Computed values

| Formula | Symmetry | System | Method | Remark | Result |
|---|---|---|---|---|---|
| monoclinic ordered CdTe$_{0.5}$Se$_{0.5}$ | Cm | -3% uniaxial strain along [010] | vdW-DF-cx | - | harmonic mean of the directional hole effective masses 0.159 m_e; strain energy per atom 2.967 meV per atom; uniaxial normal stress (compression negative) -0.984 GPa |
| hexagonal ordered W$_{0.5}$Mo$_{0.5}$O$_2$ | P-6m2 | -2% biaxial strain in the (0001) plane | DFT (LDA) | - | harmonic mean of the directional hole effective masses 0.502 m_e; strain energy per atom 21.73 meV per atom; direction-averaged in-plane stress σ$_{ip}$ (positive for tension) -16.09 GPa |
| AgYS2 | R-3m | - | DFT (PBE) | doubtful | harmonic mean of the directional hole effective masses 0.592 m_e |
| β-Zn2V2O7 | C2/m | - | mBJ | doubtful | harmonic mean of the directional hole effective masses 1.530 m_e |
| orthorhombic Al$_3$AsSb$_2$ | Imm2 | - | revPBE | - | harmonic mean of the directional hole effective masses 0.186 m_e; Hill shear modulus 32.52 GPa; VRH Young's modulus 80.88 GPa; Hill-averaged Poisson ratio 0.243; Vickers hardness (empirical model) 4.911 GPa |
| rhombohedral ordered In$_{1.5}$Al$_{0.5}$O$_3$ | R3 | +1.2% biaxial strain in the (10-10) plane | DFT (PBE) | doubtful | harmonic mean of the directional hole effective masses 1.615 m_e |
| monoclinic In$_2$Al$_2$GaSb$_5$ (indium aluminum gallium antimonide) | C2 | - | DFT (PBEsol) | - | harmonic mean of the directional hole effective masses 0.073 m_e |
| wolframite-type nickel tungsten oxide | - | -1.2% uniaxial strain along [001] | DFT (PBEsol) | doubtful | harmonic mean of the directional hole effective masses 1.661 m_e |
| InGa7Se7S | P3m1 | +1.5% shear strain between [1-100] and [0001] | PBE+D3(BJ) | - | harmonic mean of the directional hole effective masses 0.235 m_e; strain energy per atom 0.154 meV per atom; shear stress τ 0.137 GPa |
| MgSiO3 | R3c | +2.4% biaxial strain in the (0001) plane, other dimensions held | DFT (PBE) | - | harmonic mean of the directional hole effective masses 1.886 m_e; strain energy per atom 16.57 meV per atom; direction-averaged in-plane stress σ$_{ip}$ (positive for tension) 12.63 GPa |
| trigonal ordered Ge$_{0.5}$Si$_{0.5}$O$_2$ | P321 | - | BLYP | doubtful | harmonic mean of the directional hole effective masses 2.332 m_e |
| tetragonal tungstia (WO$_3$) | P-42$_1$m | - | DFT (r2SCAN) | doubtful | harmonic mean of the directional hole effective masses 1.648 m_e |
| ScNbO4 | Cmmm | +2.25% shear strain between [001] and [100] | DFT (r2SCAN) | - | harmonic mean of the directional hole effective masses 2.177 m_e |
| monoclinic SnGe$_2$SiO$_8$ | C2/m | +1% biaxial strain in the (001) plane, other dimensions held | PBEsol+D3 | - | harmonic mean of the directional hole effective masses 1.383 m_e |
| cubic SnC$_7$ (tin carbide) | P-43m | - | DFT (LDA) | - | harmonic mean of the directional hole effective masses 0.374 m_e; Hill shear modulus 218.8 GPa; VRH Young's modulus 528.2 GPa; C$_{11}$ 557.2 GPa; C$_{12}$ 172.1 GPa |
| Ga3Al3Sb3Bi2As | Cm | at 4.5 GPa | DFT (PBE) | - | harmonic mean of the directional hole effective masses 0.089 m_e |
| rhombohedral lead zirconate titanate 50/50 (Pb$_2$ZrTiO$_6$) | R3m | -3% uniaxial strain along [0001], other dimensions held | AM05 | - | harmonic mean of the directional hole effective masses 0.543 m_e |
| orthorhombic Ca$_4$PSbO | Cmcm | Amm2 order with 78% unlike pairs | DFT (r2SCAN) | - | harmonic mean of the directional hole effective masses 0.334 m_e |
| cubic HfPtSn intermetallic | F-43m | - | DFT (PBE) | - | harmonic mean of the directional hole effective masses 0.398 m_e |
| trigonal ordered Sn$_{0.5}$Si$_{0.5}$C | P3m1 | +2.4% biaxial strain in the (0001) plane | DFT (PBEsol) | - | harmonic mean of the directional hole effective masses 0.414 m_e |
| trigonal GaAlAsSb | P3m1 | -1% biaxial strain in the (0001) plane | PBE+D4 | - | harmonic mean of the directional hole effective masses 0.139 m_e; strain energy per atom 2.425 meV per atom; direction-averaged in-plane stress σ$_{ip}$ (positive for tension) -1.482 GPa |
| Sr3ReH7 | P63/mmc | - | DFT (PBEsol) | - | harmonic mean of the directional hole effective masses 2.219 m_e |
| tetragonal baria (BaO) | P4/nmm | - | DFT (PBEsol) | - | harmonic mean of the directional hole effective masses 1.596 m_e |
| Sc2InGaB2N6 | C2 | - | DFT (LDA) | - | harmonic mean of the directional hole effective masses 1.837 m_e |